crystal; symmetry; functional; result
monoclinic sodium nickel tin oxide Na2NiSnO4; P2/c; r2SCAN+U; "density 5.32 g/cm³; energy above competing phases 1 meV/atom"
hexagonal cadmium tantalum sulfide CdTa3S6; P6_322; r²SCAN; energy of formation -1.17 eV per atom
tetragonal sodium gadolinium osmium silicide NaGdOs3Si3; P4/nmm; BEEF-vdW; volume 18.0 Å³ per atom
orthorhombic copper vanadium molybdenum sulfide CuVMo3S8; Pnma; r²SCAN; "density 4.74 g/cm³; cohesive energy 4.70 eV/atom"
cubic Be49C17N10; F-43m; r²SCAN; bulk modulus 209 GPa
Al2SnF8; P2/c; r²SCAN; bulk modulus 41 GPa
rhombohedral WSnNaRb4O3F9; R3m; derived from HSE06, and from the study of self-trapping (r2SCAN, with the carrier's self-interaction removed), with any spin-orbit correction; calculated band gap, with any spin-orbit shift, less the depth of the self-trapped electron's level 1.38 eV
triclinic AlFeSi4O11; P1; r2SCAN+U; energy of formation -2.90 eV per atom